Simulation summary

| crystal | system | theory | remark | core-electron binding energy shift ΔCEBE of Zn 2p from the Zn mean in the defect-free film [eV] |
|---|---|---|---|---|
| amorphous indium zinc oxide with an atomic In:Zn ratio of 1:5 | Zn atom (neighbours O at 1.94, 2.01 and 2.04 Å; H at 1.66 Å; nearest metal Zn at 2.73 Å; 1.66 Å from the defect) at an O vacancy holding two H (charge 0; as two H on metals; the missing O was bonded to 4 Zn; nearest metals Zn at 1.9 Å, Zn at 1.9 Å, Zn at 2.3 Å, Zn at 2.4 Å and Zn at 3.1 Å) | HSE06 ΔSCF on r2SCAN geometries | not checked against measurements; a learned potential made the glass | 0.44 |
| amorphous gallium zinc oxide with an atomic Ga:Zn ratio of 1:1 | Zn atom (with a share of the trapped electrons; neighbours O at 1.93, 2.00 and 2.12 Å; nearest metal Ga at 2.56 Å; 1.77 Å from the defect) at an O vacancy (charge 0; the missing O was bonded to 1 Ga and 2 Zn; nearest metals Ga at 1.5 Å, Zn at 1.8 Å, Zn at 2.1 Å, Ga at 2.8 Å and Ga at 3.3 Å) | r2SCAN ΔSCF | not checked against measurements; a learned potential made the glass | -0.10 |
| amorphous In-Ga-Zn oxide (In:Ga:Zn = 1:3:6) | Zn atom (with a share of the trapped electrons; neighbours O at 1.99, 2.04 and 2.09 Å; nearest metal Ga at 2.36 Å; 4.92 Å from the defect) at interstitial H (charge -1; as a hydroxyl; nearest metals Zn at 2.4 Å, Ga at 2.4 Å, Ga at 2.6 Å, Ga at 2.8 Å and Zn at 3.1 Å) | HSE06 ΔSCF on r2SCAN geometries | not checked against measurements; a learned potential made the glass; metals trap two of the electrons, and in HSE06 such forms are almost never as stable as charge +1; without the cell's charged background, about 0.2 eV higher per unit of positive charge | -0.12 |
| amorphous InGaZnO4 of low density (5.53 g/cm³) | Zn atom (neighbours O at 1.90 and 1.96 Å; H at 1.55 Å; nearest metal Zn at 2.98 Å; 1.55 Å from the defect) at an O vacancy holding two H (charge 0; as two H on metals; the missing O was bonded to 3 In and 1 Ga; nearest metals Ga at 1.9 Å, In at 2.3 Å, In at 2.4 Å, In at 2.8 Å and Zn at 3.3 Å) | LAK ΔSCF on r2SCAN geometries | not checked against measurements; a learned potential made the glass; includes a lasting rearrangement of the glass | 0.48 |
| amorphous indium zinc oxide with an atomic In:Zn ratio of 1:2 | Zn atom (neighbours O at 1.94, 1.98 and 1.99 Å; H at 1.67 Å; nearest metal Zn at 2.98 Å; 1.67 Å from the defect) at an O vacancy holding one H (charge -1; as H on metal; the missing O was bonded to 3 In and 1 Zn; nearest metals In at 2.2 Å, In at 2.2 Å, Zn at 2.3 Å, In at 2.3 Å and In at 3.1 Å) | LAK ΔSCF on r2SCAN geometries | not checked against measurements; a learned potential made the glass; it may ionize in a larger cell; metals trap two of the electrons, and in HSE06 such forms are almost never as stable as charge +1; without the cell's charged background, about 0.2 eV higher per unit of positive charge | -0.07 |
| amorphous gallium zinc oxide with an atomic Ga:Zn ratio of 1:5 | Zn atom (with a share of the trapped electrons; neighbours O at 1.94, 2.10 and 2.14 Å; nearest metal Zn at 2.42 Å; 1.59 Å from the defect) at an O vacancy (charge 0; the missing O was bonded to 1 Ga and 2 Zn; nearest metals Zn at 1.6 Å, Zn at 1.6 Å, Ga at 2.4 Å, Zn at 2.7 Å and Zn at 2.8 Å) | HSE06 ΔSCF on r2SCAN geometries | not checked against measurements; a learned potential made the glass | -0.41 |